- wurtzite AlN with Y on 8.33% of the cation sites, stress-free, one quasi-random Al44Y4N48 cell: HSE06 static dielectric tensor component ε11 = ε22 at constant strain (3 ∥ c) 8.37, κ33 (static, fixed strain) 10.24
- Si-N bond-breaking reaction in wet etching of silicon nitride by aqueous HF plus H₃O⁺ (cluster model SiF₃-N(SiH₃)₂), 3 additional explicit water molecules, 1 M preassociated etchant, associative pathway: LC-ωPBE-D3(BJ)/SMD//B3LYP-D4 (remark: this method missed its lab check) Gibbs free energy of the product complex relative to the separated reactants at 25 °C -34.1 kJ/mol
- SiH2(NHtBu)2 adsorbed on amorphous InGaZnO4 with 6.9 OH per nm², coverage 0.43 × 10¹⁴ cm⁻², molecular state: rev-vdW-DF2//r²SCAN+rVV10 (remark: not checked against measurements; one small patch, and a learned potential made the glass; the surface is metastable, as it has a lower form; a bond of the surface opens) ΔE_ads (negative means binding) -1.44 eV
- amorphous indium gallium oxide with an atomic In:Ga ratio of 2:1, In atom (bonded to 5 O; 3.39 Å from the defect) at an O vacancy (charge 0; the missing O was bonded to 2 In and 1 Ga; nearest metals In at 1.7 Å, In at 1.7 Å, Ga at 2.6 Å, Ga at 3.1 Å and Ga at 3.3 Å): r2SCAN (remark: not checked against measurements; a learned potential made the glass; it may ionize in a larger cell; with the core hole its sign may differ) initial-state In 1s core-level binding energy shift relative to the In average in the defect-free film -0.41 eV, initial-state In 1s core-level shift (CLS) from the same atom's binding energy in the pristine structure -0.14 eV
- the aqueous cleavage of the Si-Si bond of Si(SiH3)F2-SiH3 (a cluster model of silicon) by HF2⁻, 3 further explicit waters, etchant at 1 mol/L, associative path: PBE0-D3(BJ)/SMD//B3LYP-D4 (remark: this method missed its lab check) Gibbs free energy of the reactant complex relative to the separated reactants at 25 °C 28.5 kJ/mol, free energy of intermediate 1 (adduct) at 25 °C with respect to the separated reactants 4.1 kJ/mol, ΔG‡ of TS2 (Si–F bond making with H transfer, 25 °C) measured from the separated reactants 42.2 kJ/mol, ΔG(IM2) relative to isolated reactants (adduct, T = 25 °C) 32.7 kJ/mol, Gibbs energy of the third transition state relative to the separated reactants (Si-Si breaks, 25 °C) 68.1 kJ/mol, free-energy change for forming the third intermediate (cleaved bond, new group at the reaction centre) from the separated reactants at 25 °C 35.1 kJ/mol
- cubic molybdenum (Mo) (space group Im3̄m), unsupported 0.73-nm-thick nanosheet with (111) faces, made, thickness: 8 atomic layers, adsorbate: N (ordered, top side only), coverage: 5.8 atoms/nm²: PBEsol on rescaled r²SCAN geometries (remark: this method missed its lab check on elements' work functions) electron work function W, mean of the top and bottom sides 4.13 eV
- amorphous SiOC (9 at.% C, no H, modeled as Si₄₂C₁₀O₆₄), one Ar atom, lowest-energy site in one cell, centered 3.45 Å from the nearest atom of the pristine glass, shortest contact Ar–O 3.45 Å: rev-vdW-DF2 on r²SCAN+rVV10 geometries (remark: not checked against measurements; the glass is a bond-switching model) solution energy (relative to the free gas, negative if bound) -0.28 eV
- orthorhombic yttrium monosilicide (YSi) (space group Cmcm), vacancy-mediated Y self-diffusion jump, jump vector (-0.5, -0.22, -0.5) in fractional coordinates, jump length 3.69 Å: LAK + a wind-force scattering model (remark: the same calculation in r2SCAN missed its lab check; its sign is often wrong in transition metals) wind effective valence times resistivity, K, with the current parallel to the atomic jump (negative sign for a wind force along the electron flow) -187 micro-ohm cm
- amorphous Ga-Zn oxide (Ga:Zn = 2:1), O atom (bonded to 2 Ga and 1 Zn; 2.86 Å from the defect) at an O vacancy holding one H (charge +1; as H on metal; the missing O was bonded to 3 Ga; nearest metals Ga at 1.8 Å, Ga at 2.0 Å, Ga at 2.3 Å, Ga at 3.3 Å and Zn at 3.4 Å): r2SCAN (remark: such values missed their lab check; a learned potential made the glass) ¹⁷O quadrupole coupling constant (C_Q) 5.59 MHz, quadrupole asymmetry parameter η 0.86
- third transition state in the aqueous cleavage of the Hf-O bond of Hf(OH)3-OTi(OH)3 (a cluster model of doped or mixed HfO2) by F⁻, 3 further explicit waters, etchant at 1 mol/L, a path on which the metal first binds the new group; at this point: Hf-O breaks: B3LYP-D4/C-PCM d(Hf–O) for the bond to the leaving group 3.356 Å, imaginary frequency magnitude 42 cm⁻¹
- Si–Si bond-breaking reaction of NH₂O⁻ with SiH₃-SiH₃, a cluster model for silicon, in water, 3 further explicit waters, etchant at 1 mol/L: ωB97M-V/SMD//B3LYP-D4 (remark: this method missed its lab check) Gibbs free energy of the reactant complex relative to the separated reactants at 25 °C 19.5 kJ/mol, Gibbs free energy of the product complex relative to the separated reactants at 25 °C -82.6 kJ/mol
- α-cristobalite SiO₂(101) bearing 4.9 single silanols per nm², after substitution of 1.2 OH per nm² by F, reaction OH(surface) + HF(g) → F(surface) + H2O(g), 1.63 nm² surface cell: r²SCAN+rVV10 (remark: not checked against measurements) average reaction energy from zero to this coverage -0.35 eV, coverage-averaged reaction energy, 0.6 nm⁻² → this coverage -0.35 eV
- a-Si₃N₄ slab terminated by NH₂ (4.3 nm⁻²) and NH (4.3 nm⁻²), reaction [C5H7O2]* + HfCp(OMe)3 → OMe* + [C5H7O2]Hf(C5H5)(OMe)2 (HfCp(OMe)3 = (cyclopentadienyl)trimethoxohafnium) at a full inhibitor layer of acetylacetone (enol) (bound by Hacac + NH2* → C5H7O2* + NH3; 3.4 per nm²), 10 Pa gas pressure, 1.16 nm² cell: transition-state theory on rev-vdW-DF2//r²SCAN+rVV10 (remark: not checked against measurements; from a constrained structure, not a true saddle; its edge-sharing tetrahedra may be unusually reactive; one patch of a glass that a learned potential made; the slab has a lower form; with estimated vibrations) Arrhenius parameter Ea for the rate constant from the adsorbed state at 250 °C 4.43 eV, log10 of the surface reaction rate constant relative to the adsorbed state, k in s⁻¹, T = 250 °C -33.6, log10 of the reaction probability per surface collision at 250 °C -45.5
- rutile titanium dioxide, Mo-on-Ti substitution: DD-RSH-CAM FWHM at 300 K of the luminescence from hole capture by a centre of charge +1 0.74 eV
- clean (100) surface of TiN, surface Ti atom (bonded to 5 N, and to F of the adsorbate; 0.1 Å above the adsorbate-free surface's top heavy atom; one of 2 alike) beside reacted octafluorocyclobutane (split into C4F6 (on Ti) and 2 × F (on Ti)), surface coverage 0.86 nm⁻²: r²SCAN+rVV10 (remark: other products may be lower) min. Ti-N bond distance 2.12 Å, length of the longest titanium–nitrogen bond 2.23 Å, interatomic distance of the Ti-F bond (substrate to adsorbate) 1.83 Å
- initially bare Cu(111), after adsorbing 1.5 H per nm², 0.66 nm² cell: r²SCAN+rVV10 (remark: from a provisional projection) mean ICOHP of the intact Cu–Cu back bonds before modification, for surface Cu bonded to 1 H of the added atoms -0.86 eV, final-state average ICOHP of the unbroken back bonds to Cu of surface Cu atoms having 1 added H neighbours -0.79 eV
- P-4m2 phase of Si₃Ge with bismuth substituted for 2.08% of its silicon atoms (7.5×10²⁰ dopants per cm³), ordered alloy, periodic array of neutral dopants, site beside 2 Si and 2 Ge, at the undoped r2SCAN lattice, site symmetry mm2, no spin-orbit coupling: LAK on r²SCAN geometries (remark: not checked against measurements; another form is close in energy, and other methods may prefer it) energy of the conduction valley at 0.33 of the way from Γ to Z relative to the band edge (undoped host) 0.156 eV, change on doping in the energy of the conduction valley at 0.33 of the way from Γ to Z relative to the band edge -0.058 eV
- amorphous indium gallium oxide with an atomic In:Ga ratio of 1:1, In atom (bonded to 5 O; to 6 O without the defect; 3.96 Å from the defect) at interstitial H (charge -1; as a hydroxyl; nearest metals Ga at 2.5 Å, In at 2.7 Å, Ga at 2.8 Å, In at 3.1 Å and Ga at 3.3 Å): r2SCAN (remark: such values missed their lab check, which had only other elements; a learned potential made the glass; it may ionize in a larger cell; metals trap two of the electrons, and in HSE06 such forms are almost never as stable as charge +1; includes a lasting rearrangement of the glass) C_Q(¹¹⁵In) 230 MHz, quadrupole asymmetry parameter η 0.47
- wurtzite CoO(0001) with 5.7 bridging OH per nm² (a model of cobalt's native oxide), reaction O-H* + Ru(tmm)(CO)3 → O-Ru(CO)3(tmm·H)* (Ru(tmm)(CO)3 = tricarbonyl(trimethylenemethane)ruthenium) at a full inhibitor layer of acetylacetone (enol) (bound by Hacac + OH* → C5H7O2* + H2O; 2.8 per nm²), less one molecule per cell,, 1.40 nm² cell: optB88-vdW//r²SCAN+rVV10 (remark: not checked against measurements; other bonds change too; this method nearly closes the oxide's gap) E(adsorbed products) − E(separated reactants) -0.71 eV
- amorphous In-Ga-Zn oxide (In:Ga:Zn = 1:1:4), Zn atom (neighbours O at 1.91, 2.02 and 2.03 Å; H at 1.67 Å; nearest metal Zn at 2.86 Å; 1.67 Å from the defect) at an O vacancy holding two H (charge 0; as two H on metals; the missing O was bonded to 1 Ga and 2 Zn; nearest metals Zn at 1.8 Å, Zn at 1.9 Å, Ga at 2.4 Å, Zn at 3.3 Å and Ga at 3.3 Å): r2SCAN (remark: such values missed their lab check; a learned potential made the glass) ⁶⁷Zn quadrupole coupling constant (C_Q) 17.1 MHz, quadrupole asymmetry parameter η 0.04
- amorphous phase of Al₂O₃, reaction Al-O + H2S → Al-SH + H-O of one molecule with one Al-O bond, for cleavage of one 1.77 Å bond selected for a low transition-state energy, where the attacked Al has 4 O neighbors and the departing O has 3 Al neighbors, with angles of 91° and 138° to the bond at that O: r²SCAN+rVV10 (remark: a learned potential made the glass; other bonds change too; the attacked bond doesn't fully break) zero-point energy (ZPE) contribution to the transition state energy, referenced to the isolated molecule and the empty glass 0.03 eV, ZPE(products) − ZPE(free reactant molecule) − ZPE(empty glass) 0.17 eV
- gas-phase DEA reaction RuOI₂ + e⁻ → RuOI⁻ + I: ωB97M-V//ωB97X-D3(BJ) (remark: not checked against measurements; unsure, as CCSD(T) disagrees; a ground state's spin is unsure) 0 K thermochemical threshold energy -0.41 eV
- vacancy-compensated Ca-doped Pca2₁ Hf₀.₂₅Zr₀.₇₅O₂, Ca on 3.12% of cation sites and vacancies on 1.56% of O sites, σ = 0, single SQS configuration, Zr₂₄Hf₇CaO₆₃: r²SCAN+rVV10 effective coordination of Ca atoms 5.9, average bond length of Ca 2.300 Å, effective coordination of Zr atoms 6.6, average bond length of Zr 2.142 Å, effective coordination of Hf atoms 6.8, average bond length of Hf 2.133 Å
- extra magnesium atom in organosilicate glass (SiCOH) with one methyl group per three Si, q = +1, EF = Eg/2 above the VBM, average of the lowest-energy sites of all cells: r2SCAN (remark: not checked against measurements; the glass is a bond-switching model) E_sol vs. bulk Mg 0.86 eV, solution energy (atomic Mg reference) -0.85 eV